Calculated properties

[PET-OMat-S (machine-learned potential)] HfSn3S7Se, sheet: mean in-plane Young's modulus of the sheet = 58.39 N/m
[PET-MAD-S 1.6+D3(BJ) (machine-learned potential)] ZrSSe, sheet: mean in-plane Young's modulus of the sheet = 70.92 N/m
[DFT (r2SCAN)] GaSe (gallium selenide), sheet: mean in-plane Young's modulus of the sheet = 77.12 N/m
[PET-OMat-S (machine-learned potential)] SrBi2Te4, sheet: mean in-plane Young's modulus of the sheet = 60.11 N/m
[DFT (PBEsol)] TiSeTe, sheet: mean in-plane Young's modulus of the sheet = 20.37 N/m
[DFT (PBE)] ordered W0.5Mo0.5S2, sheet: mean in-plane Young's modulus of the sheet = 130.8 N/m
[DFT (PBE)] MoSSe, sheet: mean in-plane Young's modulus of the sheet = 112.8 N/m
[DFT-LDA] HfS2 (hafnium disulfide), sheet: mean in-plane Young's modulus of the sheet = 83.64 N/m
[DFT (PBEsol)] SnTe (tin telluride), sheet: mean in-plane Young's modulus of the sheet = 51.96 N/m
[DFT (r2SCAN)] Ge2Bi2S5, sheet: mean in-plane Young's modulus of the sheet = 138.3 N/m
[SevenNet-0 (machine-learned potential)] MoS2 (molybdenum disulfide), sheet: mean in-plane Young's modulus of the sheet = 82.98 N/m
[DFT (PBEsol)] ordered InSe0.5S0.5, sheet: mean in-plane Young's modulus of the sheet = 53.40 N/m
[PET-OMat-S (machine-learned potential)] NbTeSe, sheet: mean in-plane Young's modulus of the sheet = 39.79 N/m
[PBE+D3] ordered In0.5Ga0.5Te, sheet: mean in-plane Young's modulus of the sheet = 47.25 N/m
[DFT (PBEsol)] MoSe2, sheet: mean in-plane Young's modulus of the sheet = 113.5 N/m
[DFT (PBE)] Bi4SSe2Te3, sheet: mean in-plane Young's modulus of the sheet = 58.76 N/m
[PET-OMat-S (machine-learned potential)] ZrSe2 (zirconium diselenide), sheet: mean in-plane Young's modulus of the sheet = 58.41 N/m
[AM05] LiSbBr4, sheet: mean in-plane Young's modulus of the sheet = 18.02 N/m
[MACE-MPA-0 (machine-learned potential)] VSSe, sheet: mean in-plane Young's modulus of the sheet = 87.59 N/m
[DFT (PBEsol)] Cd3ICl5, sheet: mean in-plane Young's modulus of the sheet = 25.81 N/m
[DFT (PBEsol)] ordered MoSe1.5S0.5, sheet: mean in-plane Young's modulus of the sheet = 118.2 N/m
[DFT-LDA] InI (indium(I) iodide), sheet: mean in-plane Young's modulus of the sheet = 14.32 N/m
[PW91] PtS2 (platinum disulfide), sheet: mean in-plane Young's modulus of the sheet = 80.17 N/m
[DFT (PBE)] ZnO, sheet: mean in-plane Young's modulus of the sheet = 52.74 N/m